Calculated properties

BaSrHf2O6 (P4/mmm), -0.8% biaxial strain in the (001) plane
functional: PBE
energy relative to the unstrained cell: 2.377 meV/atom
mean in-plane stress, positive in tension: -3.090 GPa